First-principles data

[GGA-PBE] zinc-blende GaN (F-43m), Se substituting for N, 1 in 16: cell length a = 4.635 Å, average distance from the dopant site to its 4 nearest neighbors = 2.391 Å, volume change per atom = 5.798 %
[GGA-PBEsol] cubic ordered Si0.5Sn0.125Ge0.375 (P-43m): bulk modulus = 75 GPa
[PBEsol+D3(BJ)] L-antimony(III) oxyfluoride (Pnma), neutral fluorine vacancy (VF), 24-atom simulation cell, with respect to the elemental phases (remark: doubtful: it includes the strain energy of another functional's geometry): E_f = 4.52 eV
[PBE+D3(BJ)] trigonal SnZrS2Se2 (P3m1): cell length a = 3.708 Å, unit-cell parameter c = 11.92 Å
[GGA-PBEsol] monoclinic ordered Sn0.25Ge0.25Si0.5O2 (C2/m), neutral oxygen vacancy (VO) (next to 1 Ge, 1 Si and 1 Sn), 36-atom simulation cell, with respect to the elemental phases: E_f = 3.99 eV
[r²SCAN] triclinic ordered Hf0.5Ti0.5Si2 (P-1), scandium substitutional on hafnium (ScHf), 1-in-6 replacement: electronic density of states near the Fermi level (within about 0.4 eV) = 0.237 states/eV per atom
[PBE+D3(BJ)] monoclinic Bi3SbTe6 (Cm), 2D form, 1-layer-thick film: ionization energy = 5.22 eV
[GGA-PBEsol] MnP-type platinum silicide, neutral platinum self-interstitial (Pt_i), periodic cell with 32 atoms: electronic density of states near the Fermi level (within about 0.4 eV) = 0.243 states/eV per atom